Simulation summary

When PdMnNd2O6 (P21/c) is calculated with r2SCAN+U, the mean atomic volume is 12.3 Å3/atom.

When the HgCa3O4(021) surface (Pmmn) is calculated with r2SCAN, the surface formation energy is 0.50 J m⁻².

We ran r2SCAN+U on NiCu2O4 (C2/c) and found that its ρ is 6.11 g cm⁻³ and its decomposition energy (negative if stable) is 143 meV per atom.

When ZnSrCl4 (I41/a) is calculated with r2SCAN+rVV10, the BTE-calculated LTC along the a axis at 300 K using r2SCAN is 1.57 W/m·K, the BTE-calculated b-direction phonon thermal conductivity κph at 300 K in r2SCAN is 1.57 W/m·K, the κL,c(300 K) from DFT (r2SCAN) + phonon BTE is 1.29 W/m·K, the thermal-conductivity-weighted median phonon mean free path at 300 K from r2SCAN BTE calculations is 17.4 nm, the directionally averaged lattice thermal conductivity κl at 300 K for a monoisotopic composition (Peierls–Boltzmann equation, r2SCAN) is 1.49 W/m·K and the four-phonon (4ph) share of scattering among the phonons responsible for heat transport at 300 K from the Peierls–Boltzmann equation in r2SCAN is 12.0 %.

We ran r2SCAN with independent particles and r2SCANh's gap, where absorption reaches 1 per μm on Ta4Ag2O11 (R-3c) (gap: own, wavelength: 589, thickness: 500) (remark: by direct transitions alone, 0.32 eV above the indirect gap) and found that its photon energy at α = 1 × 10⁴ cm⁻¹ is 4.15 eV.

We ran r2SCAN on CuGePS (R3m) and found that its modulus of rigidity is 47 GPa and its Young's modulus E is 119 GPa.

When the L21 InTiNi2(111) surface (no spin) is calculated with r2SCAN, the surface formation energy is 1.97 J m⁻².

We ran r2SCAN on Ni6Co7 (R-3m) and found that its ρ is 8.80 g cm⁻³, its decomposition energy (negative if stable) is 162 meV per atom, its cohesive energy per atom is 4.55 eV per atom and its electronic DOS g(EF) is 0.89 per eV per atom.